{"formula": "Ba2Ag2ZnO2Se2", "sg": "Cmce", "xc": "r2SCAN", "C44 [GPa]": 29.8, "C55 [GPa]": 31.3, "C66 [GPa]": 31.3}
{"formula": "Ta4Cu3", "sg": "P6/mmm", "xc": "r2SCAN", "average QTAIM atomic volume of Ta [Å³]": 16.4, "average QTAIM atomic volume of Cu [Å³]": 13.5}
{"formula": "K₂SiSeS₂", "sg": "No. 12", "xc": "r2SCAN+rVV10", "average QTAIM atomic volume of K [Å³]": 22.1, "average QTAIM atomic volume of Si [Å³]": 6.6, "average QTAIM atomic volume of Se [Å³]": 43.8, "average QTAIM atomic volume of S [Å³]": 36.5}
{"formula": "AuScGe", "sg": "No. 62", "xc": "HSE06", "calculated band gap in the presence of spin-orbit coupling [eV]": 0.00}
{"formula": "3R-NbSe2", "sg": "R3m", "xc": "r2SCAN+rVV10", "bulk elastic modulus [GPa]": 45, "observed": "NbSe2 (P63/mmc): bulk modulus 41 GPa"}
{"formula": "ZnB₂H₈", "sg": "No. 98", "xc": "r2SCAN shifted to the HSE06 gap", "threshold energy for direct absorption of 1 per micrometer [eV]": 6.67, "calculated E_onset − E_g [eV]": 0.44, "threshold energy for direct absorption of 10 per micrometer [eV]": 7.06, "direct-transition absorption coefficient α(589 nm) [per μm]": 0.00, "ideal solar cell efficiency η (thickness L = 0.5 μm, direct absorption) [%]": 0.0}
{"formula": "NaLi2Nb3N6", "sg": "C2/m", "xc": "r2SCAN", "volume [Å^3/atom]": 11.0}
{"formula": "AgTl₂Br₂Cl₂", "sg": "No. 25", "xc": "r2SCAN+rVV10", "net spin moment [μB per atom]": 0.00}